r²SCAN + SOC run on orthorhombic AgAsS in No. 62 (remark: The undoped crystal's own electrons and holes change the coefficient by 10 μV/K or more up to 10¹⁸ per cm³ at 300 K, up to 10¹⁹ at 600 K and up to 10²⁰ at 900 K, and the second set's often at heavier doping and lower temperature too. Those values, of which some even have their sign reversed, hang on the gap, and on giving electrons and holes the same relaxation time. r2SCAN usually makes a gap too narrow. HSE06 gives these bands a gap of 0.60 eV) finished: ratio of electrical conductivity to relaxation time at 300 K without doping = 0.24 ×10¹⁸ per Ω m s, ratio of electrical conductivity to relaxation time at 600 K without doping = 1.7 ×10¹⁸ per Ω m s, ratio of electrical conductivity to relaxation time at 900 K without doping = 4.4 ×10¹⁸ per Ω m s
r2SCAN run on monoclinic AuRh(SO₄)₂ in No. 12 (remark: has imaginary modes) finished: minimum phonon frequency (negative if imaginary) = -110 1/cm, highest phonon frequency ω_max = 1227 1/cm
r²SCAN + SOC run on rhombohedral HgGa₄As₄S in No. 160, p-type transport (remark: The undoped crystal's own electrons and holes change the coefficient by 10 μV/K or more up to 10¹⁸ per cm³ at 900 K, and the second set's often at heavier doping and lower temperature too. Those values hang on the gap, and on giving electrons and holes the same relaxation time. r2SCAN usually makes a gap too narrow. HSE06 gives these bands a gap of 1.01 eV) finished: 900 K Seebeck coefficient when doped to 1e+18 carriers per cubic centimeter = 266 μV/K, 900 K Seebeck coefficient when doped to 1e+19 carriers per cubic centimeter = 391 μV/K, 900 K Seebeck coefficient when doped to 1e+20 carriers per cubic centimeter = 221 μV/K, 900 K Seebeck coefficient when doped to 1e+21 carriers per cubic centimeter = 101 μV/K
r2SCAN run on marcasite-type NiSe2 in Pnnm, at 300 K finished: ω at 50% κ_ph accumulation (100 nm grains) = 94 1/cm, ω at 90% κ_ph accumulation (100 nm grains) = 149 1/cm